{"compound": "B-Nb2O5", "system": "interstitial Li atom (Li_i)", "method": "HSE06", "r_min(Li–O), charge state q = +1 [Å]": 1.94, "r_min(Li–O), charge state q = 0 [Å]": 1.94}
{"compound": "alpha-quartz SiO2", "space_group": "#154", "system": "Li incorporated on the Si sublattice (Li_Si)", "method": "HSE06", "remark": "this charge state isn't settled", "r_min(Li–O), charge state q = -1 [Å]": 1.73, "Δr(Li) from the lattice site, q = -1 [Å]": 0.71, "r_min(Li–O), charge state q = -2 [Å]": 1.78, "Δr(Li) from the lattice site, q = -2 [Å]": 0.43, "r_min(Li–O), charge state q = -3 [Å]": 1.87, "Δr(Li) from the lattice site, q = -3 [Å]": 0.22}